Calculated properties

HISS predicts that Cu3In (space group Pmmn) has a theoretical energy gap of 0.00 eV.
PBEsol gives MnFeNi4GaSi (space group P4/mmm) (superlattice, 3/3 stacking) a density ρ of 8.246 g/cc, a nearest-neighbor distance averaged over all atoms of 2.466 Å, an a-axis length of 3.654 Å, a c lattice constant of 20.06 Å, an average distance d_avg from Ga to the 12 nearest atoms of 2.531 Å and an average distance d_avg from Si to the 12 nearest atoms of 2.494 Å.